r2SCAN meta-GGA gives Mo<sub>2</sub>O<sub>9</sub>Zn<sub>3</sub> [P2<sub>1</sub>/m] a bulk modulus of 51 GPa.

r²SCAN with the gap of HSE06, with independent particles gives Pb4Zr3TiO12 [Pm] a highest principal refractive index at 633 nm of 2.41.